Computed values

NaCl-type FeN
functional: r²SCAN
remark: not the ground state; doubtful
total magnetic moment per atom: 1.7 μ_B/atom

AlGaS<sub>3</sub> [#12]
functional: rev-vdW-DF2
theoretical minimum direct energy gap: 1.489 eV

As<sub>2</sub>GaIn [#156]
functional: PBEsol
lowest zone-center optical phonon frequency (negative if imaginary): 43.64 cm^-1

sphalerite SeZn, uniaxial strain ∥ [110]: -2.4%
functional: GLLB-SC
directional harmonic mean hole mass ⟨1/m<sub>h</sub>*⟩⁻¹: 0.278 m₀
measured: unstrained SeZn (zincblende, F-43m): hole mass = 0.6 m_e (300 K)

wurtzite ClCu [#186], ε<sub>biax</sub> = +2% in the (0001) plane, all other strains zero
functional: PBE
average nearest-neighbor distance: 2.380 angstrom
distance from copper to the closest atom in its first coordination shell: 2.380 angstrom
longest Cu–neighbour distance in the first coordination sphere: 2.390 angstrom

OPb, 2D sheet, ε = +2% along the shortest lattice translation, zero transverse strain
functional: PBEsol
EA: 2.2 eV

AlO<sub>3</sub>Sb [#99]
functional: r²SCAN
electron effective mass: 0.34 m₀

Ga2AlAs3 [P3m1], +1.5% biaxial strain in the (0001) plane
functional: PBE0
theoretical E<sub>g</sub>: 1.8 eV